CBr3F (Pnma) by r2SCAN+D3(BJ)+SOC (remark: doubtful) → electron effective mass m* 1.51 m_0
Al₅Ga₃N₄As₄ (R3m, No. 160) by DFT (PBEsol) → E_f -0.4 eV per atom